DFT results

reaction Rh(acac)(cod)* → Rh(CH3C(O)CHC(CH2)O)(cod)* + H* on Rh(111) precovered with 15.9 Zn per nm², 1.57 nm² cell, acac: acetylacetonate, cod: 1,5-cyclooctadiene
functional: RPBE//rev-vdW-DF2
remark: the reactant is unbound in this method, so this means little
transition-state energy relative to the adsorbed reactant: 2.43 eV

reaction Ir(C2H4)(Cp)* → Ir(C2H4)* + (Cp)* on Ir(100)
functional: r2SCAN+rVV10//rev-vdW-DF2
remark: the same calculation in rev-vdW-DF2 missed its lab check; an adsorbate's ring lies on the surface, and has nearly left its metal
transition-state energy relative to the adsorbed reactant: 0.65 eV